DFT results

We ran HSE06 on r2SCAN geometries on Ti-substituted 3C-SiC (F-43m) at a doping level of 1.5×10²¹ atoms/cm³ (3.12% of Si lattice positions) (without spin-orbit coupling, periodic arrangement of neutral dopant atoms, undoped bulk r2SCAN cell dimensions) (remark: not checked against measurements) and found that its mean energy of the second-lowest Ti d level in the conduction band (above the valence band edge) is 4.33 eV, its bottom of the second-lowest Ti d level in the conduction band (above the valence band edge) is 4.18 eV, its top of the second-lowest Ti d level in the conduction band (above the valence band edge) is 4.41 eV, its filling of the second-lowest Ti d level in the conduction band is 0.0 % and its share on Ti of the second-lowest Ti d level in the conduction band is 42 %.